{"formula": "tetragonal palladium indium oxide Pd₂InO₄", "sg": "I4₁/a", "xc": "PBEsol+DMFT", "largest paramagnetic-state d-shell local moment at long times [μB]": 0.040, "largest instantaneous d-shell magnetic moment [μB]": 1.030}
{"formula": "hexagonal intermetallic Mg₂NiAl₃", "sg": "P6₃/mmc", "xc": "PBEsol+DMFT", "largest paramagnetic-state d-shell local moment at long times [μB]": 0.000, "largest instantaneous d-shell magnetic moment [μB]": 0.941}
{"formula": "tetragonal lanthanum yttrium manganese silicide LaYMn₄Si₄", "sg": "P4/mmm", "xc": "PBEsol+DMFT", "largest paramagnetic-state d-shell local moment at long times [μB]": 2.167, "largest instantaneous d-shell magnetic moment [μB]": 2.765}
{"formula": "LiNbO3-type ZnGeO3", "sg": "R3c", "case": "Nb substituting for Ge, 1 in 8", "xc": "PBEsol+DMFT", "largest paramagnetic-state d-shell local moment at long times [μB]": 0.871, "largest instantaneous d-shell magnetic moment [μB]": 1.483}
{"formula": "orthorhombic niobium tungsten molybdenum carbide Nb₂W₃MoC₆", "sg": "Pmm2", "case": "P_C (site 4 of 6), x_P = 16.7%", "xc": "PBEsol+DMFT", "largest paramagnetic-state d-shell local moment at long times [μB]": 0.092, "largest instantaneous d-shell magnetic moment [μB]": 1.713}
{"formula": "rhombohedral V₂CS", "sg": "R-3m", "case": "P_S, sublattice concentration 1/7", "xc": "PBEsol+DMFT", "largest paramagnetic-state d-shell local moment at long times [μB]": 0.203, "largest instantaneous d-shell magnetic moment [μB]": 1.799}
{"formula": "RhPd7", "sg": "Fm-3m", "case": "Pt substituting for Rh, 1 in 4", "xc": "PBEsol+DMFT", "largest paramagnetic-state d-shell local moment at long times [μB]": 0.312, "largest instantaneous d-shell magnetic moment [μB]": 1.307}
{"formula": "double perovskite Ba₂MoNiO₆", "xc": "PBEsol+DMFT", "remark": "not the ground state", "largest paramagnetic-state d-shell local moment at long times [μB]": 1.863, "largest instantaneous d-shell magnetic moment [μB]": 1.908}
{"formula": "tetragonal intermetallic Mn₂Fe₅Co", "sg": "I4/mmm", "xc": "PBEsol+DMFT", "largest paramagnetic-state d-shell local moment at long times [μB]": 2.978, "largest instantaneous d-shell magnetic moment [μB]": 3.316}
{"formula": "SrNi4O8", "sg": "R-3m", "case": "N substituting for O (site 2 of 2), 1 in 16", "xc": "PBEsol+DMFT", "largest paramagnetic-state d-shell local moment at long times [μB]": 1.659, "largest instantaneous d-shell magnetic moment [μB]": 1.760}
{"formula": "tetragonal chromium arsenide Cr₂As", "sg": "P4/nmm", "xc": "PBEsol+DMFT", "largest paramagnetic-state d-shell local moment at long times [μB]": 1.232, "largest instantaneous d-shell magnetic moment [μB]": 2.377, "mass enhancement factor": 2.243}
{"formula": "CrMnSe4", "sg": "P2/m", "case": "sheet, 1 layer", "xc": "PBEsol+DMFT", "largest paramagnetic-state d-shell local moment at long times [μB]": 3.049, "largest instantaneous d-shell magnetic moment [μB]": 3.300}
{"formula": "Na2LiCoH6", "sg": "P-3m1", "xc": "PBEsol+DMFT", "largest paramagnetic-state d-shell local moment at long times [μB]": 0.069, "largest instantaneous d-shell magnetic moment [μB]": 1.171}
{"formula": "Zr2Co2Al", "sg": "P4/mbm", "xc": "PBEsol+DMFT", "largest paramagnetic-state d-shell local moment at long times [μB]": 0.205, "largest instantaneous d-shell magnetic moment [μB]": 1.428}
{"formula": "tetragonal intermetallic Ti₂WGa₂", "sg": "P4/mbm", "xc": "PBEsol+DMFT", "largest paramagnetic-state d-shell local moment at long times [μB]": 0.090, "largest instantaneous d-shell magnetic moment [μB]": 1.608, "mass enhancement factor": 1.099}
{"formula": "hexagonal manganese zinc carbide Mn₂ZnC", "sg": "P6₃/mmc", "xc": "PBEsol+DMFT", "largest paramagnetic-state d-shell local moment at long times [μB]": 1.696, "largest instantaneous d-shell magnetic moment [μB]": 2.489, "mass enhancement factor": 4.218}
{"formula": "cubic intermetallic ZrNbMn₂", "sg": "Fm-3m", "case": "Ta_Nb, sublattice concentration 1/8", "xc": "PBEsol+DMFT", "largest paramagnetic-state d-shell local moment at long times [μB]": 0.392, "largest instantaneous d-shell magnetic moment [μB]": 1.951}
{"formula": "rhombohedral manganese chromium gallium sulfide Mn₂Cr₃GaS₈", "sg": "R-3m", "xc": "PBEsol+DMFT", "largest paramagnetic-state d-shell local moment at long times [μB]": 4.708, "largest instantaneous d-shell magnetic moment [μB]": 4.741}
{"formula": "tetragonal LaNiSiN", "sg": "P4/nmm", "xc": "PBEsol+DMFT", "largest paramagnetic-state d-shell local moment at long times [μB]": 0.063, "largest instantaneous d-shell magnetic moment [μB]": 0.985}
{"formula": "hexagonal titanium cadmium phosphide Ti₆Cd₂P", "sg": "P-62m", "xc": "PBEsol+DMFT", "largest paramagnetic-state d-shell local moment at long times [μB]": 0.347, "largest instantaneous d-shell magnetic moment [μB]": 1.734, "mass enhancement factor": 1.298}
{"formula": "monoclinic hafnium molybdenum platinum silicide HfMoPt₄Si₆", "sg": "Pm", "case": "Al_Si (next to 2 Hf, 2 Mo and 2 Pt), sublattice concentration 1/12", "xc": "PBEsol+DMFT", "largest paramagnetic-state d-shell local moment at long times [μB]": 0.077, "largest instantaneous d-shell magnetic moment [μB]": 1.688}
{"formula": "tetragonal intermetallic FeCo₂Ga", "sg": "P4/mmm", "case": "V_Ga⁰, 32-atom simulation cell", "xc": "PBEsol+DMFT", "largest paramagnetic-state d-shell local moment at long times [μB]": 2.524, "largest instantaneous d-shell magnetic moment [μB]": 2.740}
{"formula": "tetragonal intermetallic Fe₆AlSn", "sg": "P4/mmm", "xc": "PBEsol+DMFT", "largest paramagnetic-state d-shell local moment at long times [μB]": 2.398, "largest instantaneous d-shell magnetic moment [μB]": 2.649}
{"formula": "tetragonal hafnium manganese arsenide HfMn₄As₂", "sg": "P4₂/mnm", "xc": "PBEsol+DMFT", "largest paramagnetic-state d-shell local moment at long times [μB]": 0.718, "largest instantaneous d-shell magnetic moment [μB]": 2.115, "mass enhancement factor": 1.849}